Task: estimate the HISS result for Ti substituting for Zr in ZrTa3Nb4 (P4/mmm) (1 in 4).
Answer: electronic DOS in a window of about ±0.4 eV centered on the Fermi energy 1.171 states/eV per atom

Task: estimate the r2SCAN+SOC result for Zr2TaC2N (P3m1).
Answer: electronic DOS in a window of about ±0.2 eV centered on the Fermi energy 0.276 states/eV per atom

Task: estimate the r2SCAN+D3(BJ)-ATM result for a neutral zinc-on-sodium antisite (Zn_Na) in Sn2Zn2NaK3 (Pm, no. 6) (supercell size: 32 atoms, reference: pure elements) (remark: doubtful).
Answer: defect formation enthalpy ΔHf 1.22 eV

Task: estimate the HSE12 result for the (100) face of PbFCl-type NdSF (3.9 Å thick).
Answer: computed band-gap energy 4.61 eV
In the lab, bulk NdSF (tetragonal, PbFCl type, P4/nmm) shows an optical gap of 2.6 eV (diffuse reflectance).